HfI3 + HI abstraction channel of the gas-phase H + HfI4 reaction | transition-state theory with Eckart tunneling on PBE0-D3(BJ)//ωB97X-D3(BJ) (remark: not checked against measurements; a lower saddle may exist; part of the path wasn't followed, so the barrier may be higher; strong spin-orbit coupling is left out) | log₁₀ of the second-order rate constant (cm³ molecule⁻¹ s⁻¹) in the infinite-pressure limit at 100 °C: -15.8 | log₁₀ of the second-order rate constant (cm³ molecule⁻¹ s⁻¹) in the infinite-pressure limit at 200 °C: -14.4 | log₁₀ of the second-order rate constant (cm³ molecule⁻¹ s⁻¹) in the infinite-pressure limit at 300 °C: -13.5 | log₁₀ of the second-order rate constant (cm³ molecule⁻¹ s⁻¹) in the infinite-pressure limit at 400 °C: -12.8
gas-phase oxygen transfer Ir(acac)(CO) + N2O → IrO(acac)(CO) + N2, acac: acetylacetonate | transition-state theory with Eckart tunneling on ωB97M-V//ωB97X-D3(BJ) (remark: this method missed its lab check on rates; needs a change of spin, so may be far slower; strong spin-orbit coupling is left out) | log10 k (k in cm³ molecule⁻¹ s⁻¹, 100 °C, singlet path, high-pressure limit): -16.3 | log10 k (k in cm³ molecule⁻¹ s⁻¹, 200 °C, singlet path, high-pressure limit): -15.8 | log10 k (k in cm³ molecule⁻¹ s⁻¹, 300 °C, singlet path, high-pressure limit): -15.5 | log10 k (k in cm³ molecule⁻¹ s⁻¹, 400 °C, singlet path, high-pressure limit): -15.2